PtAg3 in Pm-3m by DFT (PBEsol) (remark: without LO-TO splitting) -> top optical phonon 189 cm-1
PdAuCu2 in R3m by hybrid DFT (HSE06) (remark: without LO-TO splitting) -> top optical phonon 230 cm-1
InZn in C2/m by SevenNet-0 (machine-learned potential) -> volume 22 Å³/atom
Mg3ZnGe2O8 in R-3m by r2SCAN+D3(BJ) (remark: doubtful: it includes the strain energy of another functional's geometry) -> energy of formation -2.4 eV/atom
CaCo2SiGa in I4mm by r2SCAN+rVV10 -> energy of formation -0.4 eV/atom
HfS3 in P21/m by DD-PBE0 -> computed band gap 1.9 eV; vs experiment: optical gap = 2.8 eV (ZrSe3 type, optical absorption)
Mg2Cd3S3Se2 in R3m by BLYP -> elastic Debye temperature 239.4 K
Cs2KPdCl5F in Cm by DFT (PBEsol) -> volume 28 Å³/atom
SbTeS2 in P1 by HISS -> computed band gap 1.1 eV
Al2GeS in I-42d by DFT (r2SCAN) -> lowest optical phonon at the zone centre (negative if imaginary) 104.2 cm⁻¹
ZnPtSb in F-43m by PET-MAD-S 1.6 (machine-learned potential) -> lowest optical phonon at the zone centre (negative if imaginary) 129.3 cm⁻¹
Ge2MnSe4 in R-3m, pressurized to 2 GPa by r2SCAN+rVV10 -> change in volume -4.340 %